Calculated properties

Compound  Case  Method  Remark  Dissociation energy (T = 0 K) [eV]
gas-phase dissociation Si(iBu)Cl2⁻ → SiCl2 + iBu⁻  -  ωB97M-V//ωB97X-D3(BJ)  not checked against measurements  4.07
gas-phase dissociation RhMe2⁻ → RhMe⁻ + CH3  -  ωB97M-V//ωB97X-D3(BJ)  not checked against measurements  2.35
the gas-phase dissociation 1,3-C4F6⁺ → CF2CFCFCF⁺ (rearranged) + F  parent molecule: hexafluoro-1,3-butadiene  ωB97M-V//ωB97X-D3(BJ)  not checked against measurements  3.58
gas-phase dissociation MoOCl(OMe)⁺ → MoOCl + OCH3⁺ (rearranged)  -  ωB97M-V//ωB97X-D3(BJ)  not checked against measurements  2.93